DFT results

1. WN (space group Pm-3m), Br trapped at a vacancy of N: r2SCAN (remark: not checked against measurements; the lowest interstitial has a host atom off its site, which may take a high barrier to reach; in the undisturbed crystal it would dissolve less, bind to vacancies much more strongly and perhaps move faster; the small cell strains the interstitial, raising its energy; the small cell strains the trapped impurity, raising its energy) log10 of the vacancy concentration per host atom required to trap 50% of the Br at 100 °C -39.1, log10 of the vacancy concentration per host atom required to trap 50% of the Br at 400 °C -21.3, log10 of the vacancy concentration per host atom required to trap 50% of the Br at 800 °C -13.0